Q: What does r²SCAN + SOC give for LaGaTe2 (P21/m, no. 11)?
A: The Eg (r2SCAN+SOC) is 1.22 eV.

Task: estimate the DFT (r2SCAN) result for orthorhombic KCdF3 (Pnma).
Answer: a-axis electron effective mass 0.50 mₑ, me*[010] 0.50 mₑ and electron m* (∥ c) 0.50 mₑ

Q: What does r²SCAN+U give for RbLaPuCl6 (P-31c, no. 163)?
A: The number of 6d electrons per plutonium atom in filled states is 1.0, the occupied Pu 6d band centre relative to the VBM is -5.81 eV, the number of 5f electrons per plutonium atom in filled states is 5.9, the occupied Pu 5f band centre relative to the VBM is -0.36 eV, the number of 3p electrons per chlorine atom in filled states is 5.4 and the occupied Cl 3p band centre relative to the VBM is -5.49 eV.

Task: estimate the DFT (r2SCAN) result for Na4ZnPd3O8 (C2/m, no. 12).
Answer: calculated VBM–CBM gap 0.52 eV

Task: estimate the hybrid DFT (HSE06) result for MoO2F (Cm).
Answer: max. abs. magnetic moment per Mo atom (within atomic spheres) 0.55 μB

Task: estimate the r²SCAN shifted to the HSE06 gap result for Fr4PdSi2O7 (P-1).
Answer: refractive index in the long-wavelength limit 1.73, ε_inf 2.99, RI at 589 nm 1.76, long-wavelength refractive-index anisotropy 0.105, Δn at 589 nm 0.121 and V-number 39

Q: What does DFT (r2SCAN) give for Mg4CuGa5 (I4, no. 79)?
A: The absorption cross section per unit volume of a small sphere in water from 400 to 700 nm is 8.4 μm²/μm³ and the absorption cross section per unit volume of a small sphere in water from 700 to 1350 nm is 3.2 μm²/μm³.

Task: estimate the DFT (r2SCAN) result for Sc2Ga3Si2 (C2/m, no. 12).
Answer: average volume per atom 17.0 Å^3/atom